Within HISS, an arsenic-for-selenium substitution (site 6 of 6) in trigonal TaW$_3$Se$_6$Te$_2$ (space group P3m1, no. 156) (substituted fraction x = 1/18) is found to have a density of electronic states g(E) within roughly 0.4 eV on either side of the Fermi level of 0.241 states/eV per atom.
The neutral oxygen self-interstitial in rhombohedral Mn$_3$WO$_6$ (space group R$\bar{3}$, no. 148) (cell size N$_{atoms}$ = 40) was studied in BEEF-vdW (remark: not the ground state), where its M$_{tot}$ per cell equals 58 Bohr magnetons and its largest on-site spin moment equals 4.481 Bohr magnetons.